When La3AuCu2 (P4/mmm) is calculated with vdW-DF2, the formation energy is -0.52 eV/atom.

We ran vdW-DF-C09 on BaLi2AlS4 (I222) and found that its formation energy is -1.54 eV/atom.

When Sr2MnMgO2Se2 (Cm) is calculated with PBEsol, the formation energy is -1.92 eV/atom.

When InGa3P3As (P3m1) is calculated with optB88-vdW (remark: doubtful: it includes the strain energy of another functional's geometry), the formation energy is -0.31 eV/atom.

We ran PBEsol on Zn5S2Se2Te (I-4m2) and found that its formation energy is -0.65 eV/atom.

When NbNi6Cd (P4/mmm) is calculated with r2SCAN, the formation energy is -0.11 eV/atom.

When Ag2Te2Se (C2/m) is calculated with SCAN+rVV10, the formation energy is 0.02 eV/atom.

We ran HSE06 on Na2CuTaS4 (I-42m) and found that its formation energy is -1.01 eV/atom.

When BeMg2O3 (Imm2) is calculated with PBEsol, the formation energy is -2.60 eV/atom.

When YCu2Zn3 (P6/mmm) is calculated with r2SCAN, the formation energy is -0.34 eV/atom.

We ran r2SCAN on ordered NbW0.5Mo0.5C2 (Cm) and found that its formation energy is -0.23 eV/atom.

We ran HSE06 on BaLaSn2Ge2 (P-3m1) (remark: doubtful: it includes the strain energy of another functional's geometry) and found that its formation energy is -0.61 eV/atom.